With rev-vdW-DF2//r2SCAN+rVV10, we obtain for the removal of one surface atom as GaCl3(g) on initially clean GaAs(110) with 4.4 adsorbed HCl molecules per nm² (cell area 1.35 nm²) (remark: not checked against measurements; an upper bound) a ΔE_rem (minimum over sites found, any ligands supplied by the surface) of 3.11 eV.
With ωB97X-D3(BJ), we obtain for gaseous Hf(NMe2)3(O2CH)⁺ (doublet, cation of: tris(dimethylamido)(formato)hafnium) a highest Hirshfeld spin population of any NMe2 group of 0.92 and a Hirshfeld spin population on the formato ligand of 0.00.
With r2SCAN+rVV10, we obtain for the band of the O-H stretch of OH bonded to Ga and In (2 modes per cell) at the reacting site before the step O-H* + O-AlCl2* → (O)2AlCl* + HCl (earlier: AlCl3 monomer binds at O-H and loses Cl as HCl) on amorphous InGaZnO4 with 6.9 OH per nm² (1.2 nm² cell) (remark: one small patch, and a learned potential made the glass; other bonds also changed, which the equation doesn't show) an average interatomic distance in the bonds that stretch of 0.965 Å and a Cartesian interatomic force constant along the bond of 48.5 eV/Å².
Calculations on a defect pair of a Sc atom occupying an Al lattice site and a Ca atom occupying an Al lattice site in wurtzite AlN (charge 0, spin 1/2, about C1 symmetry, nucleus: Sc with 5 N at 2.01 to 2.88 Å, part of the defect, 4.0 Å from the atom with the most spin) with DD-PBE0 on HSE06 geometries (remark: not checked against measurements) yield a nuclear quadrupole coupling constant of ⁴⁵Sc of -9.72 MHz.
With PBEsol ΔSCF on r2SCAN+rVV10 geometries, we obtain for a C atom (in C3NiO3; bonded to O and Ni) of the adsorbed product of the step Ni(CO)4 → Ni(CO)3* + CO* on bare W(110) surface (adsorbed at an areal density of 0.88/nm²) (remark: not checked against measurements; the product may have lower forms) a C 1s BE shift (adsorbate-free surface WF added, ref. C bound to O and Ni in Ni(CO)4 gas) of -3.09 eV.
Calculations on the 180° domain wall on (010) in polar orthorhombic (Pca21) ZrO2 (with the tetragonal pattern kept and the polar layers in register, at -1% biaxial strain across the polar axis) with LDA on r2SCAN+rVV10 geometries (remark: not checked against measurements; may be far too low, as this method favours a form midway through the step) yield a rigid-wall hopping barrier for one step, O staying in its cation tetrahedron of 86.8 mJ/m².
With PBEsol on r2SCAN geometries, we obtain for the recoil ejection of MoCl from the surface of one-layer MoS2 with 8.6 S atoms per nm² replaced by Cl (kick along the outward surface normal applied to MoCl as a unit, bridging ligands included, 3 Mo-S, 2 Mo-Cl and 2 Cl-Mo surface bonds, Mo 1.97 Å beneath the topmost atom, 1.40 nm² supercell, T = 0 K) (remark: not checked against measurements) a neutral MoCl removal energy at frozen geometry of 10.57 eV.
Calculations on 4H-SiC(0001) (top Si atoms each bonded to one H) after replacing 9.2 H/nm² with Br (cell area 0.98 nm²) with RPBE//r2SCAN+rVV10 (remark: a rebuilt layer, which a real surface needn't reach; on the hexagonally stacked one of this polytype's two terraces; r2SCAN+rVV10 missed its lab check on level shifts) yield a change in the vacuum level from the unmodified surface, with potentials aligned deep in the slab of 0.19 eV.